Simulation summary

According to r2SCAN on r2SCAN+rVV10 geometries, a Y atom (bonded to 15 C, and to O of the surface) of intact adsorbed Y(EtCp)3 on α-cristobalite SiO2(101) slab with single (Q3) silanols at a coverage of 4.9 nm⁻² (0.61 nm⁻² coverage) has a ground-state Bader charge of Y of 1.98 e, an atoms-in-molecules (AIM) charge on Y with the core vacancy present and its charge counted of 2.03 e and a number of electrons gained by the adsorbate on core-hole formation from Bader analysis, which overestimates the charge transfer of 0.09.